Simulation summary

crystal, functional, remark, ΔE_rxn (species adsorbed separately) [eV]
surface reaction Cp_ad → cyclo[CCHCHCHCH]_ad + H_ad on HfN(100) terminated by Hf and N, optB88-vdW//rev-vdW-DF2, not checked against measurements; the program warned about an electronic state, 0.23